Calculated properties

Formula; Space group; System; Theory; Remark; E_surf [J m-2]
BaMgZn2Ga2; P-3m1; (11-20) surface, 4.4 Å film; HSE12s; doubtful: it includes the strain energy of another functional's geometry; 0.7
In3Ga2As3Sb2; Imm2; (100) surface, 8.6 Å film; GGA-PBEsol; -; 0.5
CaSnO3; R-3; (10-11) surface, 9.1 Å film; rigid-ion Morse (force field); -; 1.6
NiB(001); No. 62; film thickness 11.8 Å; GGA-PBEsol; -; 2.3
GaAlPSb(010); No. 8; film thickness 4.1 Å; HSE; -; 0.5
Ir₂Zn₂B(100); No. 127; film thickness 8.5 Å; DFT-LDA; doubtful: it includes the strain energy of another functional's geometry; 3.2
Nb₂Rh(101); No. 140; film thickness 8.0 Å; HISS; doubtful: it includes the strain energy of another functional's geometry; 2.7
YZr₃(0001); No. 194; film thickness 10.4 Å; vdW-DF2; doubtful: it includes the strain energy of another functional's geometry; 1.3
U2Fe2Sn; P4/mbm; (100) surface, 7.2 Å film; MACE-MPA-0 (machine-learned potential); -; 1.4
Cs₂KRhCl₆(110); No. 225; film thickness 14.9 Å; HSE; -; 0.2
Li₂MgTiO₄(100); No. 119; film thickness 8.1 Å; r2SCAN+D3(BJ)-ATM; -; 0.9
Ga2AlN3; C2221; (110) surface, 8.5 Å film; MACE-MPA-0+D3(BJ) (machine-learned potential); -; 3.2
TmNiSb(110); No. 216; film thickness 4.4 Å; r²SCAN; doubtful: the cell isn't fully relaxed; 1.0
HgZn₂Se₃(010); No. 9; film thickness 18.5 Å; DFT-LDA; doubtful: it includes the strain energy of another functional's geometry; 0.5
Ti₄VGe₃(101); No. 140; film thickness 4.4 Å; HSE; doubtful: it includes the strain energy of another functional's geometry; 2.0
ScRuPtSn(100); No. 119; film thickness 8.6 Å; optB88-vdW; doubtful: it includes the strain energy of another functional's geometry; 1.6
Sc₂RhPd(110); No. 123; film thickness 6.8 Å; r2SCAN+SOC; doubtful: it includes the strain energy of another functional's geometry; 1.5
Pt₇Cu₄(010); No. 2; film thickness 9.2 Å; PET-OMAD-S (machine-learned potential); -; 2.0
CoPdAu₂Sn₄(010); No. 12; film thickness 8.3 Å; WC; doubtful: it includes the strain energy of another functional's geometry; 1.2
Ta2WC3; I4/mmm; (001) surface, 19.8 Å film; r²SCAN; -; 1.3
TaMoSi; Pnma; (100) surface, 3.4 Å film; GGA-PBEsol; -; 2.9
CoMnS₃(100); No. 11; film thickness 11.3 Å; GGA-PBEsol; -; 0.8
Ni₃Cu(112̄0); No. 166; film thickness 6.2 Å; HSE; doubtful: it includes the strain energy of another functional's geometry; 1.7
Ta₅Nb₆Pd(001); No. 71; film thickness 20.6 Å; HSE; doubtful: it includes the strain energy of another functional's geometry; 2.8